Calculated properties

diamond (C), substitutional S
functional: HSE06 hybrid DFT
distance from the S atom to its nearest neighbour, C (charge +2): 1.70 Å
displacement of the S atom from the lattice site (charge +2): 0.00 Å
distance from the S atom to its nearest neighbour, C (charge +1): 1.70 Å
displacement of the S atom from the lattice site (charge +1): 0.09 Å
distance from the S atom to its nearest neighbour, C (charge 0): 1.71 Å
displacement of the S atom from the lattice site (charge 0): 0.22 Å